Simulation summary

compound; space group; system; theory; remark; result
Cs2SrCdCl6; Fm-3m; -; PET-OMAD-S (machine-learned potential); without LO-TO splitting; highest zone-center phonon 281 cm⁻¹
Pb₄Cd₂S₃Se₃; C2/m; -; r2SCAN; without LO-TO splitting; highest zone-center phonon 213 cm⁻¹
ZnInGaTe₄; I4̄; -; PBEsol; -; elastic Debye temperature 190.2 K
CsGaAsH; P3m1; -; r²SCAN+D4; doubtful; hole mass (harmonic mean over directions) 0.232 m_e
InGa₂AlO₆; R3̄; -0.75% equibiaxial strain in (0001); r²SCAN+D3(BJ)-ATM; -; theoretical smallest direct gap 3.802 eV
Mg₂HgZn₂Se₅; I4̄m2; 1 GPa; HISS+SOC; -; theoretical smallest direct gap 2.210 eV
Sb₂B₃P₄As; R3m; same cell size and shape as Al₂B₃P₄As; TASK; -; density of states within about 0.2 eV of the Fermi level 0.183 states/eV per atom
Sr₂H₄SeS₃; Cm; -; rVV10; -; theoretical band gap 3.0 eV
K₃Au₃P₂; R3̄m; -; GAM; doubtful: it includes the strain energy of another functional's geometry; formation energy -0.4 eV per atom
Ba2BiNbO6; C2/m; -; PBEsol; doubtful; hole mass (harmonic mean over directions) 0.398 m_e
magnesium carbodiimide; R3̄m; 12 GPa; GLLB-SC; doubtful: the differences between the cells may be largely numerical noise or rounding; electron effective mass 1.10 electron masses
NaLi₂BrI₂; I4/mmm; 1 GPa; DD-r²SCANH; -; theoretical smallest direct gap 6.626 eV